Task: estimate the r2SCAN result for PbAl₂MnO₆ [R3] (remark: not the ground state).
Answer: C44 63.73 GPa, largest local spin magnetic moment μ_spin 2.656 μ_B, Voigt-Reuss-Hill Poisson ratio ν_VRH 0.295, longitudinal wave velocity of the polycrystalline aggregate 6.656 km s⁻¹, S-wave velocity of the polycrystalline material 3.589 km s⁻¹ and Debye temperature from elastic constants 548.1 K

Task: estimate the PET-OMAD-S (machine-learned potential) result for HfTiAs [P-62m].
Answer: C44 80.77 GPa, Voigt-Reuss-Hill Poisson ratio ν_VRH 0.275, longitudinal wave velocity of the polycrystalline aggregate 4.655 km s⁻¹, S-wave velocity of the polycrystalline material 2.593 km s⁻¹ and Debye temperature from elastic constants 334.8 K

Task: estimate the PET-OMat-S (machine-learned potential) result for AlB₆As₇ [R3].
Answer: C44 84.72 GPa, Voigt-Reuss-Hill Poisson ratio ν_VRH 0.179, Vickers hardness (empirical model) 14.11 GPa, longitudinal wave velocity of the polycrystalline aggregate 7.049 km s⁻¹, S-wave velocity of the polycrystalline material 4.410 km s⁻¹ and Debye temperature from elastic constants 583.7 K

Q: What does SOGGA give for Al2SbAs [R-3m]?
A: The C44 is 23.07 GPa, the Voigt-Reuss-Hill Poisson ratio ν_VRH is 0.298, the Vickers hardness (empirical model) is 4.085 GPa, the longitudinal wave velocity of the polycrystalline aggregate is 4.899 km s⁻¹, the S-wave velocity of the polycrystalline material is 2.629 km s⁻¹ and the Debye temperature from elastic constants is 292.9 K.

Q: What does PET-OMat-S (machine-learned potential) give for Al₃Ti₅ [I4/mcm]?
A: The C44 is 19.10 GPa, the Voigt-Reuss-Hill Poisson ratio ν_VRH is 0.335, the longitudinal wave velocity of the polycrystalline aggregate is 6.406 km s⁻¹, the S-wave velocity of the polycrystalline material is 3.191 km s⁻¹ and the Debye temperature from elastic constants is 415.8 K.

Task: estimate the PET-OMat-S (machine-learned potential) result for AlAgIrNb [P4₂/mmc].
Answer: C44 64.72 GPa, Voigt-Reuss-Hill Poisson ratio ν_VRH 0.406, longitudinal wave velocity of the polycrystalline aggregate 4.580 km s⁻¹, S-wave velocity of the polycrystalline material 1.825 km s⁻¹ and Debye temperature from elastic constants 243.0 K

Task: estimate the MACE-MPA-0 (machine-learned potential) result for AuK₅P₂ [R3̄m].
Answer: C44 4.61 GPa, Voigt-Reuss-Hill Poisson ratio ν_VRH 0.326, longitudinal wave velocity of the polycrystalline aggregate 3.227 km s⁻¹, S-wave velocity of the polycrystalline material 1.640 km s⁻¹ and Debye temperature from elastic constants 175.9 K

Task: estimate the PET-OMAD-S (machine-learned potential) result for Sn₂PdPt₃Y₂ [P3m1].
Answer: C44 51.16 GPa, Voigt-Reuss-Hill Poisson ratio ν_VRH 0.324, longitudinal wave velocity of the polycrystalline aggregate 4.132 km s⁻¹, S-wave velocity of the polycrystalline material 2.108 km s⁻¹ and Debye temperature from elastic constants 260.5 K

Q: What does PET-OMAD-S (machine-learned potential) give for Ag₄SO₅ [I4/m]?
A: The C44 is 71.98 GPa, the Voigt-Reuss-Hill Poisson ratio ν_VRH is 0.333, the longitudinal wave velocity of the polycrystalline aggregate is 4.971 km s⁻¹, the S-wave velocity of the polycrystalline material is 2.490 km s⁻¹ and the Debye temperature from elastic constants is 367.0 K.

Q: What does MACE-MPA-0+D3(BJ) (machine-learned potential) give for Sn₂RbCsO₃ [R3̄m]?
A: The C44 is 9.41 GPa, the Voigt-Reuss-Hill Poisson ratio ν_VRH is 0.192, the longitudinal wave velocity of the polycrystalline aggregate is 3.023 km s⁻¹, the S-wave velocity of the polycrystalline material is 1.867 km s⁻¹ and the Debye temperature from elastic constants is 206.3 K.

Q: What does PBEsol give for InCuPdHf [F4̄3m]?
A: The C44 is 79.93 GPa, the Voigt-Reuss-Hill Poisson ratio ν_VRH is 0.370, the longitudinal wave velocity of the polycrystalline aggregate is 4.240 km s⁻¹, the S-wave velocity of the polycrystalline material is 1.926 km s⁻¹ and the Debye temperature from elastic constants is 254.0 K.

Q: What does LDA give for Cs2SiH6 [Fm-3m]?
A: The C44 is 11.16 GPa, the Voigt-Reuss-Hill Poisson ratio ν_VRH is 0.309, the longitudinal wave velocity of the polycrystalline aggregate is 3.213 km s⁻¹, the S-wave velocity of the polycrystalline material is 1.690 km s⁻¹ and the Debye temperature from elastic constants is 226.6 K.

Q: What does MACE-MPA-0 (machine-learned potential) give for In₂Sn₃Se₆ [P3̄1m]?
A: The C44 is 16.30 GPa, the Voigt-Reuss-Hill Poisson ratio ν_VRH is 0.323, the longitudinal wave velocity of the polycrystalline aggregate is 3.362 km s⁻¹, the S-wave velocity of the polycrystalline material is 1.718 km s⁻¹ and the Debye temperature from elastic constants is 187.7 K.

Q: What does PET-OMat-S (machine-learned potential) give for RuTa₂Si₂ [P4/mbm]?
A: The C44 is 119.6 GPa, the Voigt-Reuss-Hill Poisson ratio ν_VRH is 0.261, the longitudinal wave velocity of the polycrystalline aggregate is 5.836 km s⁻¹, the S-wave velocity of the polycrystalline material is 3.321 km s⁻¹ and the Debye temperature from elastic constants is 443.6 K.

Task: estimate the SevenNet-0 (machine-learned potential) result for NbSi₂C₃ [P3m1].
Answer: C44 45.68 GPa, Voigt-Reuss-Hill Poisson ratio ν_VRH 0.341, longitudinal wave velocity of the polycrystalline aggregate 8.350 km s⁻¹, S-wave velocity of the polycrystalline material 4.107 km s⁻¹ and Debye temperature from elastic constants 604.5 K

Q: What does PBEsol give for GaNiAgTi [F4̄3m]?
A: The C44 is 68.32 GPa and the Voigt-Reuss-Hill Poisson ratio ν_VRH is 0.427.

Q: What does PET-MAD-S 1.6 (machine-learned potential) give for TlIF₆ [R3̄m]?
A: The C44 is 4.27 GPa, the Voigt-Reuss-Hill Poisson ratio ν_VRH is 0.331, the longitudinal wave velocity of the polycrystalline aggregate is 2.292 km s⁻¹, the S-wave velocity of the polycrystalline material is 1.153 km s⁻¹ and the Debye temperature from elastic constants is 146.4 K.

Q: What does PET-OMat-S (machine-learned potential) give for ZnHg₃Se₂Te₂ [R3m] (same cell size and shape as Cd₃ZnSe₂Te₂)?
A: The C44 is 12.57 GPa, the Voigt-Reuss-Hill Poisson ratio ν_VRH is 0.347, the longitudinal wave velocity of the polycrystalline aggregate is 2.937 km s⁻¹, the S-wave velocity of the polycrystalline material is 1.422 km s⁻¹ and the Debye temperature from elastic constants is 150.8 K.

Task: estimate the PET-OMat-S (machine-learned potential) result for Sn₃RuSr [I4mm].
Answer: C44 14.69 GPa, Voigt-Reuss-Hill Poisson ratio ν_VRH 0.368, longitudinal wave velocity of the polycrystalline aggregate 3.486 km s⁻¹, S-wave velocity of the polycrystalline material 1.595 km s⁻¹ and Debye temperature from elastic constants 179.1 K

Q: What does PET-OMat-S (machine-learned potential) give for Ga₃In₂As₄Sb [R3m]?
A: The C44 is 24.79 GPa, the Voigt-Reuss-Hill Poisson ratio ν_VRH is 0.266, the Vickers hardness (empirical model) is 4.184 GPa, the longitudinal wave velocity of the polycrystalline aggregate is 4.087 km s⁻¹, the S-wave velocity of the polycrystalline material is 2.307 km s⁻¹ and the Debye temperature from elastic constants is 253.3 K.

Task: estimate the PBEsol result for Rb3N [Pm-3m].
Answer: C44 3.29 GPa, Voigt-Reuss-Hill Poisson ratio ν_VRH 0.364, longitudinal wave velocity of the polycrystalline aggregate 2.369 km s⁻¹, S-wave velocity of the polycrystalline material 1.094 km s⁻¹ and Debye temperature from elastic constants 100.1 K

Q: What does SevenNet-l3i5 (machine-learned potential) give for Pt₃RuY₂Si₄ [P4̄m2]?
A: The C44 is 39.37 GPa, the Voigt-Reuss-Hill Poisson ratio ν_VRH is 0.383, the longitudinal wave velocity of the polycrystalline aggregate is 4.745 km s⁻¹, the S-wave velocity of the polycrystalline material is 2.069 km s⁻¹ and the Debye temperature from elastic constants is 269.6 K.

Q: What does MACE-MPA-0 (machine-learned potential) give for V₄W [I4/m]?
A: The C44 is 36.71 GPa, the Voigt-Reuss-Hill Poisson ratio ν_VRH is 0.387, the longitudinal wave velocity of the polycrystalline aggregate is 5.518 km s⁻¹, the S-wave velocity of the polycrystalline material is 2.366 km s⁻¹ and the Debye temperature from elastic constants is 330.7 K.

Task: estimate the SevenNet-l3i5+D3(BJ) (machine-learned potential) result for Sr2AlNbO6 [P4/mmm].
Answer: C44 98.52 GPa, Voigt-Reuss-Hill Poisson ratio ν_VRH 0.252, longitudinal wave velocity of the polycrystalline aggregate 7.543 km s⁻¹, S-wave velocity of the polycrystalline material 4.342 km s⁻¹ and Debye temperature from elastic constants 622.6 K